## MgCoGe [P4/nmm]
DFT-r2SCAN results
ρ<sub>calc</sub>: 5.69 g cm⁻³
decomposition energy (negative if stable): -1 meV per atom
E<sub>coh</sub>: 3.65 eV atom⁻¹
density of states at the Fermi level: 0.41 per eV per atom

## KCoO<sub>2</sub> [I-42d]
DFT-r2SCAN results
ρ<sub>calc</sub>: 3.70 g cm⁻³
decomposition energy (negative if stable): 22 meV per atom
E<sub>coh</sub>: 4.27 eV atom⁻¹
lab value: KCoO2 (tetragonal, P4/nmm): density = 3.65 g/cm³ (powder, directly measured, not X-ray density)

## Li2BiIO6 [R-3]
DFT-r2SCAN results
ρ<sub>calc</sub>: 6.10 g cm⁻³
E<sub>coh</sub>: 3.59 eV atom⁻¹

## vanadium(III) iodide [P6<sub>3</sub>/mcm]
r2SCAN+U+rVV10 results
ρ<sub>calc</sub>: 5.00 g cm⁻³
decomposition energy (negative if stable): 31 meV per atom
lab value: VI3 (rhombohedral, R-3): density = 5.21 g/cm³